Relaxed structures from a DFT study of these cases:
- B on Si's site with added H near the interface of SiO2 on Si(001) (model 2)
- B on Si's site near the interface of SiO2 on Si(001) (model 2)

They can include metastable forms and reference structures, such as a clean host or a free molecule. Learned potentials proposed many of the starting structures, and made any amorphous part.

A periodic cell (BH7O84Si166, charge +1, net moment 1 μB), relaxed in r2SCAN:
258
Lattice="12.1738 0 0 0 12.1738 0 0.0833 -0.0539 29.9199" pbc="T T T"
H 12.124 8.191 0.055
Si 9.06 6.949 0.199
Si 7.026 10.75 0.549
Si 4.11 5.258 0.665
O 7.849 7.936 0.663
Si 0.936 0.412 0.818
O 8.602 5.576 0.924
H 3.529 1.237 1.128
Si 10.057 3.011 1.088
O 3.886 6.811 1.059
Si 11.161 7.758 1.083
O 2.048 11.429 1.144
Si 4.915 1.765 1.22
Si 0.019 4.096 1.22
Si 10.909 11.647 1.258
Si 7.319 8.844 1.943
O 2.994 9.108 1.887
Si 6.149 0.06 2.218
Si 8.735 4.596 2.23
Si 1.135 2.339 2.298
Si 4.742 3.767 2.366
Si 3.548 7.658 2.414
Si 9.923 1.154 2.482
Si 12.056 6.073 2.457
Si 10.995 9.657 2.462
Si 2.517 10.571 2.455
Si 6.741 4.281 3.535
Si 5.592 8.008 3.513
Si 7.933 0.668 3.639
Si 9.036 9.194 3.622
Si 4.356 11.504 3.62
Si 2.961 3.013 3.677
Si 1.799 6.682 3.698
Si 10.276 5.466 3.818
Si 0.638 10.227 3.827
Si 11.649 1.818 3.875
Si 6.135 6.134 4.899
Si 3.681 1.173 4.977
Si 7.312 2.486 4.992
Si 2.397 4.847 5.049
Si 9.645 7.357 5.045
Si 4.944 9.723 5.022
Si 8.496 11 5.019
Si 0.053 12.112 5.13
Si 10.976 3.663 5.156
Si 1.228 8.435 5.167
Si 4.296 5.489 6.309
Si 1.899 0.571 6.419
Si 5.491 1.839 6.352
Si 9.116 3.044 6.426
Si 7.863 6.713 6.407
Si 11.508 7.895 6.434
Si 3.107 9.102 6.408
Si 6.711 10.368 6.41
Si 10.34 11.546 6.405
Si 0.622 4.279 6.483
Si 6.101 0.021 7.742
Si 4.889 3.67 7.718
Si 3.689 7.28 7.75
Si 9.744 1.203 7.761
Si 1.256 2.409 7.77
Si 8.509 4.885 7.766
Si 12.149 6.097 7.818
Si 7.289 8.54 7.775
Si 10.945 9.736 7.785
Si 2.488 10.93 7.78
Si 7.927 0.596 9.113
Si 11.59 1.791 9.118
Si 3.075 3.049 9.114
Si 6.697 4.263 9.127
Si 1.84 6.723 9.121
Si 5.475 7.926 9.139
Si 9.12 9.127 9.134
Si 0.625 10.345 9.121
Si 4.3 11.579 9.127
Si 10.326 5.472 9.158
Si 3.677 1.217 10.492
Si 7.302 2.406 10.466
Si 10.953 3.61 10.467
Si 2.454 4.884 10.459
Si 6.113 6.11 10.486
Si 9.739 7.324 10.502
Si 1.232 8.543 10.506
Si 4.88 9.765 10.5
Si 8.536 10.959 10.493
Si 12.196 12.152 10.517
Si 9.129 2.973 11.821
Si 0.612 4.263 11.788
Si 4.283 5.497 11.822
Si 6.71 10.378 11.849
Si 1.868 0.581 11.874
Si 5.497 1.811 11.861
Si 7.925 6.737 11.868
Si 11.561 7.948 11.863
Si 3.048 9.187 11.868
Si 10.362 11.527 11.881
Si 1.26 2.457 13.141
Si 8.523 4.83 13.111
Si 12.148 6.077 13.14
Si 9.71 1.157 13.235
Si 4.922 3.675 13.177
Si 3.694 7.343 13.156
Si 7.368 8.611 13.231
Si 6.053 -0.022 13.254
Si 10.984 9.74 13.318
Si 2.43 10.952 13.337
Si 1.818 6.742 14.413
Si 11.617 1.809 14.459
Si 3.097 3.059 14.498
Si 6.752 4.281 14.543
Si 10.302 5.439 14.477
Si 5.518 7.983 14.523
Si 7.859 0.549 14.63
Si 9.156 9.181 14.713
Si 4.28 11.509 14.709
Si 0.601 10.356 14.759
Si 2.612 4.988 15.736
Si 10.999 3.607 15.794
Si 6.412 6.232 15.811
Si 3.675 1.274 15.916
Si 7.377 2.476 15.911
Si 9.446 7.129 15.879
Si 12.139 0.145 16.022
Si 1.153 8.374 15.977
Si 4.871 9.627 16.102
Si 8.498 11.001 16.163
O 7.91 6.677 16.45
Si 4.273 6.19 16.923
Si 0.664 4.501 16.953
Si 5.5 1.984 17.215
Si 9.365 2.619 17.197
Si 11.512 7.284 17.158
Si 3.21 8.313 17.245
Si 10.103 0.288 17.272
Si 1.836 0.848 17.322
Si 6.749 9.993 17.537
O 12.182 5.852 17.626
O 5.032 3.327 18.072
O 5.935 0.913 18.349
H 2.212 11.944 18.267
Si 1.412 2.905 18.466
O 9.163 3.407 18.648
O 11.319 8.03 18.579
O 2.975 8.565 18.86
B 4.365 3.961 19.023
Si 6.019 11.62 19.034
O 9.927 10.153 19.156
O 2.973 3.559 19.289
Si 7.23 8.374 19.331
O 6.244 7.055 19.42
O 8.792 7.867 19.441
Si 10.501 11.642 19.419
Si 10.218 8.632 19.571
O 4.546 11.308 19.642
O 0.592 2.957 19.857
O 4.84 4.836 19.912
O 12.078 11.673 19.857
H 2.678 3.963 20.122
Si 8.939 3.196 20.241
O 7.082 11.691 20.261
O 7.935 1.958 20.471
Si 5.342 6.269 20.522
Si 2.917 8.285 20.454
H 6.929 9.146 20.559
O 9.667 0.03 20.694
O 2.351 12.117 20.816
O 10.365 2.847 20.918
O 3.996 7.117 20.851
O 1.412 7.908 20.906
Si 8.138 0.455 21.038
O 8.278 4.469 20.993
O 10.933 8.646 21.01
Si 3.682 11.188 21
Si 11.929 2.72 21.234
O 3.304 9.639 21.234
Si 0.772 12.048 21.188
Si 12.179 7.886 21.718
O 0.22 1.278 21.775
O 6.221 5.863 21.823
O 11.727 6.335 21.769
O 4.575 11.661 22.248
O 0.148 3.829 22.317
Si 7.311 4.733 22.284
O 0.642 10.92 22.302
H 7.93 0.366 22.484
O 6.582 3.343 22.714
Si 11.984 5.276 22.951
O 0.11 8.583 23.186
O 8.167 5.221 23.572
Si 12.206 10.159 23.578
O 4.935 1.551 23.736
O 1.107 5.794 23.733
Si 4.586 -0.021 23.786
O 10.697 10.71 23.788
O 10.744 5.286 23.959
Si 6.092 2.609 24.085
O 3.117 11.882 24.407
Si 9.365 4.782 24.592
O 9.492 3.167 24.687
O 5.696 11.401 24.665
O 7.298 1.823 24.84
O 8.19 10.626 24.77
O 5.579 6.354 24.943
O 0.948 10.457 24.884
O 5.473 3.746 25.034
O 3.214 5.206 24.984
O 6.293 8.877 24.958
Si 9.711 11.082 25.023
O 9.651 0.529 25.199
Si 1.634 5.404 25.199
Si 8.813 1.9 25.43
Si 6.717 10.38 25.369
Si 4.721 5.089 25.479
Si 2.369 10.957 25.498
O 0.945 3.982 25.611
Si 6.02 7.593 25.884
O 3.3 9.696 25.894
O 9.172 5.453 26.051
O 1.286 6.626 26.203
O 10.293 10.181 26.228
O 2.907 2.475 26.503
O 7.357 7.237 26.717
O 0.442 1.558 26.821
Si 1.371 2.909 26.761
O 4.833 7.889 26.939
O 2.137 11.757 26.878
O 8.781 2.226 27.008
O 6.676 10.52 26.998
O 4.71 5.138 27.094
H 3.608 2.593 27.153
Si 8.256 6.015 27.267
Si 3.718 8.989 27.302
O 12.005 8.5 27.492
Si 1.08 7.432 27.598
Si 11.116 9.873 27.575
Si 0.891 0.231 27.674
O 7.286 4.796 27.739
O 11.996 11.208 27.852
O 2.41 8.299 27.951
O 5.412 2.902 28.067
O 1.168 3.686 28.146
Si 5.751 4.495 28.136
O 5.498 0.283 28.267
O 4.414 10.045 28.326
Si 5.83 10.857 28.371
O 9.278 0.151 28.492
Si 8.874 1.721 28.528
O 9.133 6.581 28.511
O 0.898 6.271 28.731
O 9.995 9.784 28.765
Si 5.856 1.668 29.037
O 1.272 0.742 29.166
O 7.451 1.826 29.279
Si 1.306 4.786 29.301
O 9.872 2.649 29.396
O 5.48 5.122 29.591
Si 9.387 11.096 29.586
O 2.873 4.74 29.766

A periodic cell (BH7O84Si166, charge +1, net moment 1 μB), relaxed in r2SCAN:
258
Lattice="12.1738 0 0 0 12.1738 0 0.0833 -0.0539 29.9199" pbc="T T T"
H 12.116 8.189 0.053
Si 9.052 6.955 0.207
Si 7.017 10.756 0.548
Si 4.096 5.264 0.668
O 7.842 7.943 0.669
Si 0.93 0.416 0.819
O 8.593 5.584 0.935
H 3.526 1.241 1.133
Si 10.048 3.015 1.093
O 3.879 6.818 1.062
Si 11.155 7.762 1.085
O 2.043 11.434 1.148
Si 4.912 1.771 1.222
Si 0.01 4.101 1.22
Si 10.903 11.652 1.258
Si 7.312 8.852 1.947
O 2.989 9.114 1.891
Si 6.145 0.065 2.219
Si 8.727 4.6 2.238
Si 1.129 2.345 2.297
Si 4.734 3.773 2.368
Si 3.543 7.664 2.417
Si 9.918 1.158 2.486
Si 12.049 6.078 2.459
Si 10.991 9.662 2.463
Si 2.512 10.576 2.459
Si 6.733 4.285 3.539
Si 5.587 8.013 3.515
Si 7.928 0.671 3.641
Si 9.032 9.199 3.623
Si 4.352 11.509 3.621
Si 2.954 3.017 3.678
Si 1.793 6.686 3.7
Si 10.272 5.47 3.823
Si 0.633 10.231 3.829
Si 11.645 1.822 3.877
Si 6.13 6.138 4.902
Si 3.677 1.178 4.978
Si 7.308 2.49 4.994
Si 2.392 4.851 5.05
Si 9.64 7.362 5.047
Si 4.94 9.727 5.023
Si 8.493 11.004 5.022
Si 0.049 12.116 5.131
Si 10.973 3.668 5.159
Si 1.224 8.44 5.169
Si 4.291 5.492 6.31
Si 1.895 0.575 6.42
Si 5.487 1.842 6.354
Si 9.113 3.047 6.427
Si 7.859 6.717 6.409
Si 11.503 7.9 6.436
Si 3.104 9.105 6.408
Si 6.707 10.371 6.412
Si 10.337 11.551 6.407
Si 0.619 4.284 6.486
Si 6.098 0.025 7.743
Si 4.886 3.673 7.719
Si 9.743 1.207 7.763
Si 1.254 2.413 7.771
Si 8.507 4.888 7.767
Si 12.147 6.103 7.821
Si 3.685 7.282 7.751
Si 7.285 8.543 7.776
Si 10.942 9.741 7.786
Si 2.486 10.932 7.779
Si 7.925 0.598 9.112
Si 11.589 1.793 9.119
Si 3.071 3.052 9.116
Si 6.694 4.266 9.126
Si 1.837 6.729 9.126
Si 5.471 7.928 9.139
Si 9.116 9.132 9.134
Si 0.625 10.347 9.121
Si 4.296 11.583 9.127
Si 10.325 5.474 9.159
Si 3.671 1.22 10.494
Si 7.3 2.408 10.464
Si 10.955 3.613 10.468
Si 2.448 4.887 10.459
Si 6.112 6.112 10.486
Si 9.738 7.328 10.501
Si 1.232 8.55 10.514
Si 4.874 9.766 10.497
Si 8.534 10.963 10.494
Si 12.201 12.153 10.514
Si 9.129 2.972 11.816
Si 0.611 4.264 11.795
Si 4.278 5.504 11.818
Si 6.704 10.375 11.842
Si 1.864 0.586 11.883
Si 5.494 1.813 11.858
Si 7.926 6.739 11.867
Si 11.558 7.948 11.865
Si 3.049 9.202 11.878
Si 10.37 11.522 11.874
Si 8.534 4.832 13.107
Si 12.145 6.079 13.143
Si 9.728 1.155 13.22
Si 1.253 2.459 13.155
Si 4.91 3.677 13.167
Si 3.69 7.349 13.153
Si 7.369 8.614 13.229
Si 6.041 12.146 13.245
Si 10.987 9.739 13.319
Si 2.429 10.967 13.358
Si 1.815 6.751 14.41
Si 11.608 1.812 14.478
Si 3.093 3.076 14.504
Si 6.744 4.29 14.515
Si 10.308 5.429 14.488
Si 5.513 7.994 14.517
Si 7.878 0.504 14.584
Si 9.159 9.175 14.713
Si 4.284 11.537 14.737
Si 0.593 10.362 14.771
Si 2.587 4.999 15.736
Si 7.413 2.449 15.813
Si 11.015 3.614 15.828
Si 6.413 6.24 15.794
Si 9.451 7.124 15.879
Si 12.134 0.146 16.036
Si 3.626 1.305 15.958
Si 1.151 8.375 15.98
Si 4.867 9.631 16.108
Si 8.5 10.991 16.167
O 7.909 6.668 16.446
Si 4.268 6.189 16.903
Si 0.679 4.484 17.015
Si 5.58 1.895 17.128
Si 9.338 2.615 17.174
Si 11.515 7.279 17.163
Si 3.208 8.311 17.248
Si 10.09 0.288 17.285
Si 1.786 0.872 17.371
Si 6.752 9.97 17.541
O 12.178 5.854 17.642
O 5.417 3.405 18.145
H 2.202 11.912 18.234
O 5.982 0.882 18.314
H 6.271 3.849 18.285
Si 1.598 2.967 18.54
O 8.935 3.419 18.587
O 11.313 8.043 18.572
O 3.176 3.372 18.881
O 2.98 8.553 18.863
B 4.356 3.965 18.998
Si 6.033 11.596 19.043
O 9.901 10.149 19.154
Si 7.227 8.348 19.331
O 6.246 7.023 19.414
O 8.792 7.851 19.447
Si 10.493 11.631 19.43
Si 10.213 8.631 19.572
O 4.55 11.335 19.64
O 12.074 11.645 19.847
O 4.795 4.852 19.89
O 0.817 3.047 19.954
Si 8.951 3.189 20.202
O 7.09 11.692 20.267
O 7.976 1.946 20.519
Si 5.323 6.263 20.526
Si 2.917 8.29 20.461
O 10.462 2.855 20.639
H 6.913 9.121 20.556
O 9.677 0.001 20.725
O 2.342 12.126 20.803
O 4.015 7.148 20.874
O 1.411 7.914 20.91
O 8.321 4.446 21.011
O 10.934 8.654 21.006
Si 3.673 11.206 20.994
Si 8.152 0.433 21.067
Si 11.981 2.755 21.178
O 3.298 9.657 21.221
Si 0.762 12.058 21.174
O 0.188 1.288 21.727
Si 12.177 7.89 21.72
O 6.228 5.831 21.801
O 11.711 6.345 21.775
O 4.566 11.675 22.244
Si 7.324 4.718 22.284
O 0.636 10.945 22.305
O 12.155 3.808 22.365
H 7.926 0.33 22.508
O 6.597 3.329 22.711
Si 11.944 5.285 22.963
O 0.11 8.597 23.182
O 8.16 5.226 23.575
Si 12.2 10.174 23.574
O 4.939 1.553 23.746
O 1.099 5.765 23.718
Si 4.578 -0.015 23.785
O 10.687 10.714 23.786
O 10.727 5.361 24.001
Si 6.095 2.611 24.087
O 3.11 11.89 24.406
Si 9.357 4.803 24.604
O 9.498 3.187 24.683
O 5.685 11.396 24.661
O 7.304 1.835 24.848
O 8.183 10.643 24.776
O 5.569 6.362 24.94
O 0.937 10.469 24.884
O 5.474 3.756 25.026
O 3.205 5.207 24.985
O 6.299 8.878 24.964
Si 9.707 11.094 25.021
O 9.656 0.543 25.192
Si 1.623 5.398 25.189
Si 8.822 1.916 25.427
Si 6.711 10.385 25.371
Si 4.714 5.094 25.474
Si 2.361 10.965 25.496
O 0.934 3.981 25.617
Si 6.01 7.596 25.887
O 3.29 9.702 25.889
O 9.146 5.454 26.068
O 1.269 6.627 26.187
O 10.287 10.196 26.229
O 2.898 2.473 26.503
O 7.335 7.236 26.736
O 0.432 1.557 26.824
Si 1.363 2.908 26.763
O 4.817 7.894 26.935
O 2.132 11.761 26.88
O 8.796 2.238 27.007
O 6.664 10.527 27
O 4.705 5.141 27.09
H 3.599 2.592 27.153
Si 8.237 6.016 27.284
Si 3.703 8.992 27.297
O 11.989 8.5 27.485
Si 1.065 7.431 27.583
Si 11.108 9.876 27.574
Si 0.885 0.231 27.676
O 7.276 4.793 27.758
O 2.393 8.3 27.94
O 11.994 11.206 27.86
O 5.392 2.904 28.069
Si 5.736 4.496 28.139
O 1.165 3.68 28.152
O 5.48 0.285 28.272
O 4.399 10.046 28.326
Si 5.814 10.86 28.371
O 9.274 0.158 28.492
Si 8.871 1.728 28.525
O 9.122 6.584 28.521
O 0.884 6.27 28.717
O 9.986 9.789 28.765
Si 5.846 1.671 29.035
O 1.267 0.745 29.168
O 7.441 1.829 29.265
Si 1.293 4.789 29.298
O 9.862 2.654 29.403
O 5.463 5.126 29.592
Si 9.379 11.101 29.584
O 2.857 4.75 29.773

A periodic cell (BH7O84Si166, charge +1, net moment 1 μB), relaxed in r2SCAN:
258
Lattice="12.1738 0 0 0 12.1738 0 0.0833 -0.0539 29.9199" pbc="T T T"
H 12.129 8.189 0.049
Si 9.062 6.946 0.189
Si 7.025 10.751 0.545
Si 4.111 5.264 0.663
O 7.854 7.935 0.659
Si 0.938 0.411 0.817
O 8.606 5.575 0.922
H 3.533 1.24 1.132
Si 10.057 3.011 1.091
O 3.901 6.818 1.059
Si 11.164 7.756 1.075
O 2.052 11.43 1.145
Si 4.92 1.768 1.22
Si 0.02 4.095 1.216
Si 10.911 11.647 1.256
Si 7.325 8.843 1.939
O 3.002 9.111 1.889
Si 6.154 0.061 2.217
Si 8.738 4.599 2.232
Si 1.139 2.34 2.295
Si 4.746 3.771 2.364
Si 3.557 7.661 2.416
Si 9.927 1.153 2.484
Si 12.06 6.074 2.453
Si 11.001 9.655 2.458
Si 2.522 10.573 2.457
Si 6.745 4.283 3.536
Si 5.6 8.01 3.515
Si 7.938 0.667 3.64
Si 9.043 9.193 3.62
Si 4.361 11.506 3.621
Si 2.966 3.015 3.676
Si 1.805 6.683 3.696
Si 10.283 5.468 3.818
Si 0.643 10.227 3.826
Si 11.655 1.819 3.875
Si 6.143 6.135 4.903
Si 3.688 1.176 4.977
Si 7.319 2.487 4.992
Si 2.403 4.849 5.049
Si 9.653 7.359 5.047
Si 4.951 9.725 5.023
Si 8.504 10.999 5.02
Si 0.06 12.112 5.13
Si 10.984 3.666 5.156
Si 1.235 8.436 5.167
Si 4.302 5.49 6.311
Si 1.906 0.573 6.42
Si 5.499 1.84 6.353
Si 9.125 3.045 6.427
Si 7.873 6.713 6.411
Si 11.516 7.896 6.437
Si 3.115 9.102 6.409
Si 6.719 10.367 6.412
Si 10.348 11.547 6.407
Si 0.63 4.281 6.485
Si 6.111 0.022 7.742
Si 4.898 3.671 7.72
Si 9.754 1.205 7.763
Si 1.266 2.41 7.773
Si 8.521 4.884 7.772
Si 12.16 6.098 7.823
Si 3.696 7.281 7.753
Si 7.297 8.539 7.778
Si 10.954 9.738 7.788
Si 2.496 10.931 7.781
Si 7.936 0.598 9.113
Si 11.601 1.791 9.121
Si 3.084 3.05 9.118
Si 6.705 4.264 9.13
Si 1.85 6.724 9.13
Si 5.483 7.924 9.144
Si 9.129 9.127 9.136
Si 0.635 10.347 9.126
Si 4.31 11.58 9.127
Si 10.341 5.468 9.166
Si 0.035 -0.02 10.522
Si 3.687 1.216 10.495
Si 7.312 2.407 10.467
Si 10.974 3.607 10.479
Si 2.464 4.884 10.466
Si 6.12 6.107 10.493
Si 9.75 7.323 10.503
Si 1.244 8.548 10.514
Si 4.888 9.766 10.502
Si 8.546 10.961 10.492
Si 9.139 2.973 11.821
Si 0.635 4.255 11.808
Si 4.29 5.496 11.835
Si 6.72 10.38 11.846
Si 1.882 0.581 11.881
Si 5.506 1.815 11.864
Si 7.936 6.737 11.87
Si 11.57 7.946 11.865
Si 3.062 9.193 11.879
Si 10.372 11.525 11.882
Si 8.54 4.831 13.112
Si 12.162 6.079 13.144
Si 9.727 1.16 13.232
Si 1.294 2.448 13.168
Si 4.927 3.669 13.192
Si 3.702 7.346 13.164
Si 7.378 8.615 13.229
Si 6.059 -0.022 13.251
Si 10.994 9.738 13.32
Si 2.441 10.958 13.352
Si 1.83 6.735 14.422
Si 11.632 1.803 14.461
Si 6.761 4.293 14.538
Si 10.317 5.436 14.479
Si 5.534 7.982 14.522
Si 7.869 0.543 14.619
Si 3.13 3.047 14.552
Si 9.165 9.174 14.715
Si 4.297 11.522 14.726
Si 0.605 10.351 14.765
Si 11.049 3.617 15.789
Si 2.608 4.987 15.759
Si 6.418 6.237 15.818
Si 7.402 2.477 15.889
Si 9.455 7.123 15.882
Si 12.16 0.14 16.02
Si 3.67 1.242 16.004
Si 1.152 8.366 15.983
Si 4.861 9.625 16.093
Si 8.514 11.007 16.162
O 7.917 6.681 16.459
Si 4.281 6.192 16.914
Si 0.689 4.476 17.014
Si 5.518 2.086 17.216
Si 9.402 2.631 17.157
Si 11.512 7.27 17.169
Si 3.21 8.304 17.241
Si 10.119 0.294 17.265
Si 1.792 0.865 17.378
Si 6.747 9.984 17.521
O 12.179 5.845 17.635
O 5.205 3.374 18.167
H 2.16 11.893 18.247
O 6.138 1.029 18.519
Si 1.533 2.947 18.562
O 9.168 3.438 18.6
O 11.288 8.012 18.589
O 2.981 8.575 18.852
B 4.271 3.907 19.035
H 6.765 1.538 19.128
O 3.005 3.418 19.116
O 9.914 10.153 19.139
Si 6.041 11.55 19.09
O 6.219 7.033 19.422
Si 7.192 8.35 19.351
Si 10.51 11.633 19.407
O 8.762 7.881 19.472
Si 10.199 8.634 19.578
O 4.529 11.43 19.622
O 0.517 2.909 19.829
O 4.7 4.868 19.888
O 12.073 11.655 19.871
Si 8.929 3.189 20.176
O 7.899 1.897 20.268
O 7.074 11.658 20.335
Si 2.917 8.314 20.45
Si 5.275 6.239 20.506
H 6.863 9.135 20.564
O 9.667 0.006 20.697
O 2.328 -0.007 20.821
O 10.299 2.771 20.903
O 4.004 7.18 20.881
O 1.406 7.969 20.907
Si 8.163 0.456 21.037
O 8.224 4.409 20.955
O 10.919 8.671 21.013
Si 3.657 11.249 20.991
Si 11.89 2.709 21.21
O 3.314 9.695 21.186
Si 0.752 12.064 21.203
Si 12.173 7.909 21.713
O 0.165 1.273 21.794
O 6.178 5.813 21.795
O 11.725 6.358 21.75
O 4.571 11.705 22.23
O 12.212 3.829 22.301
Si 7.27 4.698 22.257
O 0.654 10.928 22.314
H 7.961 0.533 22.48
O 6.582 3.286 22.69
Si 11.951 5.286 22.929
O 0.095 8.592 23.189
O 8.138 5.197 23.533
Si 12.198 10.167 23.582
O 1.082 5.772 23.719
Si 4.57 -0.017 23.785
O 4.914 1.553 23.772
O 10.689 10.724 23.783
O 10.707 5.329 23.937
Si 6.083 2.604 24.088
O 3.102 11.864 24.391
Si 9.34 4.791 24.564
O 5.686 11.392 24.644
O 9.483 3.176 24.672
O 7.291 1.826 24.849
O 8.182 10.641 24.763
O 5.563 6.368 24.936
O 0.931 10.456 24.895
O 5.48 3.769 25.008
O 3.199 5.206 24.973
O 6.293 8.879 24.958
Si 9.705 11.092 25.02
O 9.647 0.54 25.192
Si 1.617 5.399 25.183
Si 8.813 1.913 25.427
Si 6.71 10.384 25.363
Si 4.707 5.098 25.465
Si 2.358 10.953 25.498
O 0.93 3.982 25.614
Si 6.009 7.598 25.884
O 3.291 9.694 25.893
O 9.137 5.46 26.024
O 1.273 6.628 26.184
O 10.284 10.189 26.224
O 2.902 2.473 26.479
O 7.34 7.24 26.724
O 0.437 1.556 26.822
Si 1.369 2.907 26.755
O 4.823 7.892 26.94
O 2.137 11.761 26.874
O 8.794 2.238 27.005
O 6.664 10.53 26.991
H 3.602 2.578 27.133
O 4.699 5.135 27.081
Si 8.241 6.013 27.258
Si 3.706 8.988 27.302
O 11.993 8.498 27.481
Si 1.068 7.427 27.583
Si 11.111 9.874 27.568
Si 0.889 0.23 27.672
O 7.275 4.791 27.729
O 11.997 11.204 27.847
O 2.396 8.295 27.945
O 5.399 2.9 28.059
O 1.188 3.676 28.147
Si 5.739 4.493 28.124
O 5.485 0.284 28.268
O 4.404 10.045 28.325
Si 5.819 10.858 28.368
O 9.28 0.156 28.488
Si 8.875 1.726 28.523
O 9.127 6.571 28.501
O 0.886 6.263 28.712
O 9.991 9.787 28.76
Si 5.85 1.67 29.032
O 1.272 0.738 29.164
O 7.446 1.828 29.264
Si 1.304 4.785 29.295
O 9.868 2.651 29.399
O 5.472 5.122 29.579
Si 9.386 11.1 29.582
O 2.866 4.756 29.773
